Calculations on InPrO3 perovskite with r2SCAN meta-GGA yield an average volume per atom of 14 Å³/atom.
With r²SCAN+rVV10, we obtain for the zinc beryllium oxide ZnBeO2 in Pna21 an average volume per atom of 9 Å³/atom.
With r2SCAN meta-GGA, we obtain for the hafnium germanide Hf2Ge in Pnma an average volume per atom of 20 Å³/atom.
Calculations on Ge2Sb2Se5 in P21/m with r²SCAN+rVV10 yield an average volume per atom of 25 Å³/atom.
Calculations on the indium bismuth telluride In2BiTe in P-3m1 with r2SCAN meta-GGA yield an average volume per atom of 38 Å³/atom.
Calculations on intermetallic Ho2Ni2Pb in Cmmm with r2SCAN meta-GGA yield an average volume per atom of 20 Å³/atom.
Calculations on the radium copper bismuth antimonide RaCu2BiSb in P4/nmm with r²SCAN+rVV10 yield an average volume per atom of 25 Å³/atom.
Calculations on the manganese nickel germanide MnNi3Ge2 in P21/m with r²SCAN+rVV10 yield an average volume per atom of 12 Å³/atom.
With r²SCAN+U, we obtain for the lithium manganese titanium oxide Li5Mn9TiO20 in P1 an average volume per atom of 10 Å³/atom.
With r²SCAN+U, we obtain for the copper zinc nickel oxide CuZn7Ni8O16 in C2/m an average volume per atom of 9 Å³/atom.
With r²SCAN+rVV10, we obtain for the silver tin telluride AgSnTe2 in R-3m an average volume per atom of 27 Å³/atom.
With r²SCANh, we obtain for GaBi7Si8O28 in C2 an average volume per atom of 13 Å³/atom.